First-principles data

amorphous HfOF$_{2}$ model, reaction Hf* + 4 F* + 3 SiH4(g) → Hf vacancy + HfH3F(g) + 3 SiH3F(g) at a top Hf atom (originally bonded to 6 F), 1.39 nm² supercell / RPBE//r2SCAN+rVV10 (remark: r2SCAN+rVV10 missed its lab check on which materials etch; one site of one small amorphous model) / overall reaction energy per atom removed 4.33 eV
monoclinic ZrO$_{2}$ (#14), C dopant on an O site neighboring an Al dopant on a Zr site, charge +3, on the O site with 3 Zr at 2.05 to 2.16 Å, atom: Al with 4 O at 1.81 to 1.91 Å and 1 C at 1.94 Å, part of the defect / PBEsol ΔSCF on r2SCAN geometries (remark: such values missed their lab check, which had only other elements) / core-level Al 2p binding-energy shift (relative to Al on Zr's site at charge -1) -0.11 eV
hydroxylated α-Al$_{2}$O$_{3}$(0001) (15.3 bridging OH/nm²), ordered monolayer of the aminosilane C16H34F3NSi (O-H* + R-SiMe2(NMe2) → O-SiMe2R* + HNMe2, R = 12,12,12-trifluorododecyl), 3.41 molecules per square nanometre, with 2 in the computational cell / r2SCAN+rVV10 on rev-vdW-DF2 geometries (remark: not checked against measurements) / reaction energy per molecule (from the uncoated surface and the gas, negative if favourable) -0.31 eV
SiC (P63mc), C vacancy at the Si core of the basal 90° Shockley partial, 4H polytype, Burgers vector 1/3⟨1-100⟩, line along ⟨11-20⟩, glide plane (0001), core structure: glide set, with the single-period reconstruction, one defect per 12.3 Å of line / DFT-r2SCAN (remark: not checked against measurements) / transition level above the bulk valence band (-1/-2, in the bulk) 2.36 eV
decomposition of CH$_{2}$NH$_{2}$* into CH$_{2}$NH* and H* over Ni/Si-terminated NiSi(010) (lattice constants ordered b < a < c) / rev-vdW-DF2 / N-H distance in the transition state (breaking bond) 1.55 Å / magnitude of the transition state's imaginary frequency (rigid slab) 747 cm-1 / net Bader charge on the adsorbate in the transition state -1.13 e / zero-point correction to the forward barrier -0.22 eV
α-quartz SiO2 (P3221), N on O's site next to interstitial Li, in its lowest form at each charge / DD-r2SCAN (remark: not checked against measurements) / relaxation volume (charge +1, Fermi level at the valence band top) 7.8 Å³ / relaxation volume (charge +1, Fermi level at the conduction band bottom) 28.4 Å³
reaction HCOOH* → HCO* + OH* on Ru(0001) precovered with 1.3 hfac per nm², 1.59 nm² cell, hfac: hexafluoroacetylacetonate / rev-vdW-DF2 (remark: not checked against measurements; an adsorbed state may be short-lived) / reaction energy (each species adsorbed separately) -0.34 eV
polar orthorhombic HfO$_{2}$ (#29), vacancy on the O sublattice neighboring a Mg dopant on a Hf site, charge +1, spin 1/2, on the O site with 3 Hf at a mean 2.10 Å, about C1 symmetry, nucleus: Mg with 6 O at 2.05 to 2.27 Å, part of the defect, 2.24 Å from the atom with the most spin / DFT-HSE06 (remark: this charge is never the stable one; the electron may be partly the host's own; the isotropic part lacks core polarization) / principal ²⁵Mg hyperfine value (smallest in size) 1.03 MHz / principal ²⁵Mg hyperfine value (middle in size) 1.82 MHz / principal ²⁵Mg hyperfine value (largest in size) 1.87 MHz
MgF2(110), reaction Mg* + 2 F* + H(Me2amd)(g) → Mg vacancy + MgF(Me2amd)(g) + HF(g) (Me2amd = N,N'-dimethylacetamidinate) at a top Mg atom (originally bonded to 5 F), 1.58 nm² cell / rev-vdW-DF2//r2SCAN+rVV10 (remark: r2SCAN+rVV10 missed its lab check on which materials etch) / overall reaction energy per atom removed 5.41 eV
Sn adatom on Re(0001) / r2SCAN+rVV10 (remark: this method missed its lab check on metal adatoms) / adsorption energy from the free atom (negative if bound) -4.361 eV
zinc blende GaAs (#216), O dopant on an As site, spin-polarized, total moment 0 μB at charge state +1 and 1 μB at charge state 0 / HISS (remark: one charge is never the lowest (negative U)) / mass-weighted displacement ΔQ between the charge states (+1/0) 4.43 amu^½ Å / largest displacement of an atom between the charge states (+1/0) 0.49 Å
gaseous SnF4(SMe2), name: (dimethyl sulfide)tetrafluorotin / G0W0@ωB97X-D3(BJ)//ωB97X-D3(BJ) / binding energy of occupied level 1 (counted from the highest, with levels of like energy grouped) 11.3 eV
orthorhombic TiSi$_{2}$ (#70), Os dopant on a Si site, chemical potentials bounded by the elemental phases or spontaneous vacancy formation, competing compounds not considered / PBEsol on r2SCAN geometries (remark: not checked against measurements) / solution energy (Ti-rich, Os from bulk Os) 0.80 eV / solution energy (Si-rich, Os from bulk Os) 1.81 eV
a shorted capacitor of wurtzite Al0.75Y0.25N (0001) between B-ended ZrB2(0001) electrodes, 8 cation planes thick, ordered alloy with zigzag chains of the rarer cation, AlB2-type ZrB2 strained to fit the film, abrupt single-domain model, planes counted from the interface that the polarization points away from / r2SCAN+rVV10 (remark: not checked against measurements; the electrode is strained by up to 5.6%) / density of states at the Fermi level in cation plane 1 0.0094 per eV per cation / density of states at the Fermi level in cation plane 2 0.00047 per eV per cation / density of states at the Fermi level in cation plane 3 4.7e-05 per eV per cation / density of states at the Fermi level in cation plane 4 2.2e-05 per eV per cation / density of states at the Fermi level in cation plane 5 9.7e-05 per eV per cation / density of states at the Fermi level in cation plane 6 0.00048 per eV per cation
H-Si(110) surface with each top Si atom singly terminated, etch step I2(g) → I (on the site's neighbour I) + I (on the site's neighbour Si), with the surface's Si-Si (the named bond) parted (the first reaction of I2 near the Si-Si chain bond of (*Si)(*SiH)SiI2; once the site has reacted with 1 HI), cell area 1.25 nm² / r2SCAN+rVV10 / zero-point correction to the activation barrier (from the adsorbed state) -0.05 eV / zero-point correction to the transition-state energy (relative to the separated reactants) -0.05 eV / zero-point correction to the adsorption energy before reaction 0 eV / zero-point correction to the reaction energy (from the separated reactants to the product) 0.01 eV
one Y atom on free-standing monolayer 1H-WS2 with O in place of one S of the upper face, where it lands from below / r2SCAN+rVV10 / Bader charge of Y 1.12 e / Hirshfeld moment of Y 1.43 μB / net spin moment 3 μB / shortest Y-S distance 2.65 Å / shortest Y-W distance 3.48 Å
amorphous In-Ga-Zn oxide (In:Ga:Zn = 2:1:2), O atom (bonded to 1 Ga and 2 Zn; to 1 In, 1 Ga and 2 Zn without the defect; 2.59 Å from the defect) at interstitial H (charge -1; as a hydroxyl; nearest metals In at 2.6 Å, In at 2.6 Å, Zn at 2.8 Å, In at 2.9 Å and Zn at 3.1 Å) / LAK on r2SCAN geometries (remark: such values missed their lab check; a learned potential made the glass; it may ionize in a larger cell; metals trap two of the electrons, and in HSE06 such forms are almost never as stable as charge +1) / quadrupole coupling C_Q of ¹⁷O -3.02 MHz
Ge at the Σ7 (321)[-111] symmetric tilt grain boundary in bcc Mo, one solute atom per 0.93 nm² / RPBE (remark: only its sign in r2SCAN was checked against measurements) / Rice-Wang change in the work of separation per solute atom (negative if embrittling) (solute at its most stable site on either fracture surface) -1.15 eV
gaseous Ti(OMe)2(OSiMe3), name: dimethoxo(trimethylsiloxo)titanium / ωB97M-V//ωB97X-D3(BJ) (remark: not checked against measurements) / adiabatic electron affinity 0.31 eV
zincite (ZnO), vacancy on the Zn sublattice neighboring an Ag dopant on a Zn site, spin-polarized, total moment 1 μB at charge state -2 and 0 μB at charge state -3 / DFT-HSE06 (remark: the pair isn't bound at some charges; from an extrapolated curve; such barriers missed their lab check, and real ones can be far lower) / classical capture barrier from the configuration-coordinate curves (hole capture at charge -3) 1.09 eV
gaseous GaMe(NH3), name: ammine(methyl)gallium / binary-encounter-Bethe (BEB) theory on G0W0 levels//ωB97X-D3(BJ) (remark: not checked against measurements) / electron-impact ionization rate coefficient (Maxwellian electrons, kT = 2 eV) 1.1e-15 m³/s / electron-impact ionization rate coefficient (Maxwellian electrons, kT = 3 eV) 5.5e-15 m³/s / electron-impact ionization rate coefficient (Maxwellian electrons, kT = 5 eV) 2.4e-14 m³/s / electron-impact ionization rate coefficient (Maxwellian electrons, kT = 10 eV) 9.4e-14 m³/s
monoclinic Al$_{7}$BN$_{8}$ (#8), Au interstitial, atomically ordered alloy / DFT-HSE06 / distance from the Au atom to its nearest neighbour, B (charge +1) 1.97 Å / distance from the Au atom to its nearest neighbour, B (charge -1) 1.94 Å / distance from the Au atom to its nearest neighbour, B (charge -2) 1.96 Å / distance from the Au atom to its nearest neighbour, B (charge -3) 1.98 Å
amorphous 1:4:1 indium-gallium-zinc oxide, Ga atom (bonded to 4 O; 3.26 Å from the defect) at an O vacancy holding one H (charge +1; as H on metal; the missing O was bonded to 1 In, 1 Ga and 2 Zn; nearest metals Zn at 1.9 Å, Zn at 1.9 Å, In at 2.2 Å, Ga at 2.5 Å and Ga at 3.6 Å) / LAK on r2SCAN geometries (remark: such values missed their lab check; a learned potential made the glass) / quadrupole coupling C_Q of ⁷¹Ga -5.8 MHz
reaction Cu(Cp)* + H* → Cu* + CpH* on Al/Cu-terminated η2-CuAl(001) (axes b < c < a) / harmonic transition-state theory on rev-vdW-DF2 (remark: this method missed its lab check on barriers; the saddle is only one stage's, and another may be higher; DFT didn't follow the whole path) / log10 of the forward rate constant in s⁻¹ (200 °C, per site at unit coverages) -1.6 / log10 of the forward rate constant in s⁻¹ (300 °C, per site at unit coverages) 0.6 / log10 of the forward rate constant in s⁻¹ (400 °C, per site at unit coverages) 2.1 / log10 of the backward rate constant in s⁻¹ (300 °C, per site at unit coverages) 2.1
hexagonal GaN, Mn dopant on a Ga site neighboring an In dopant on a Ga site, charge +2, spin 1, about C1 symmetry, nucleus: Ga with 4 N at 1.92 to 2.03 Å, 3.19 Å from the atom with the most spin / DD-PBE0 on HSE06 geometries / quadrupole coupling eQVzz/h of ⁶⁹Ga 27.7 MHz / net spin on the atom (in its Voronoi cell) 0.008 electrons
tetragonal rutile SnO$_{2}$, Mo dopant on a Sn site, charge 0, spin 1, about C2h symmetry, nucleus: Sn with 6 O at 2.05 to 2.07 Å, 3.72 Å from the atom with the most spin, mean of 2 alike / PBEsol on HSE06 geometries (remark: not a gapped ground state in this method; the isotropic part lacks core polarization) / isotropic ¹¹⁹Sn hyperfine coupling a -203 MHz / axial ¹¹⁹Sn hyperfine coupling b (A∥ = a + 2b) -1.96 MHz
Al vacancy near the pseudomorphic Al$_{0.25}$Ga$_{0.75}$N/GaN(0001) interface, 1.0 Å into the Al0.25Ga0.75N from interface 2, the N face, (000-1), of GaN against Al0.25Ga0.75N, at a site bonded to 4 N, Fermi level at the VBM of GaN, against fcc Al / DFT-HSE06 (remark: one site in one model; a hybrid's energy for a metal is a doubtful reference; not checked against measurements) / formation energy (charge 0) 9.72 eV / formation energy (charge -1) 11.10 eV / formation energy (charge -2) 12.86 eV / formation energy (charge -3) 15.03 eV
amorphous Ta3N5, reaction Ta-N + H2 → Ta-H + H-N of one molecule with one Ta-N bond, mean over 3 typical bonds / r2SCAN+rVV10 (remark: barely checked against measurements; a learned potential made the glass; probably about 0.2 eV too low, to judge by coupled cluster on molecules; the search is unsure in glasses with a metal; many such bonds gave no path; at some sites the attacked bond doesn't fully break) / transition-state energy (relative to the free gas and the empty glass) 1.89 eV
amorphous InZnO_x (In/Zn = 1/5), Zn atom (bonded to 4 O; 3.63 Å from the defect) at interstitial H (charge -1; as H on metal; nearest metals Zn at 1.6 Å, Zn at 1.7 Å, Zn at 2.9 Å, Zn at 3.2 Å and Zn at 3.2 Å) / DFT-r2SCAN (remark: not checked against measurements; a learned potential made the glass; usually not the lowest form at this charge; includes a lasting rearrangement of the glass; without the cell's charged background, about 0.2 eV higher per unit of positive charge; with the core hole its sign may differ) / initial-state Zn 1s binding-energy shift (relative to its element's mean in the defect-free film) -0.06 eV / initial-state Zn 1s binding-energy shift (relative to the same atom without the defect) 0.09 eV
an As dangling bond (backed by one Al, one Ga and one In) near the interface of Al2O3 on As-terminated In0.5Ga0.5As(001), 1.1 Å into the In0.5Ga0.5As from interface 1, the upper As-terminated (001) face of In0.5Ga0.5As against Al2O3, total charge 0, reaction: As-H + H′2 → As-H′ + HH′ / DFT-HSE06 (remark: one path at one site in one model; an end point may not be fully relaxed; not checked against measurements) / reaction energy (final less initial state) 0.00 eV
HCOOH adsorbed on bare TiN(111), ending in Ti, coverage 1.08 per nm², intact / r2SCAN+rVV10 (remark: the slab's magnetism is unchecked; the slab's magnetism is probably much exaggerated; at best metastable, as a reacted form is lower in r2SCAN+rVV10) / shortest bond from adsorbate O to surface Ti 2.05 Å / shortest bond from adsorbate C to surface Ti 2.13 Å / largest change in C-O bond length on adsorption 0.213 Å / largest change in C-H bond length on adsorption -0.009 Å / largest change in O-H bond length on adsorption 0.002 Å
polar o-phase (Pca21) Hf$_{0.5}$Zr$_{0.5}$O$_{2}$ (001) film with 6 layers of metal ions and vacuum on both sides, after uptake of 1 HCl on each of the two surfaces of a 26 Å² cell, polar axis [001], Hf and Zr occupying alternate planes, face polarity assigned from the original cut / one-shot HSE06 on r2SCAN+rVV10 orbitals and geometries (remark: not checked against measurements; the film left that phase as it relaxed, and what it became depends on the search; sensitive to the arrangement of H; the k-mesh can miss a band edge) / electron affinity (polarization's negative face) 3.13 eV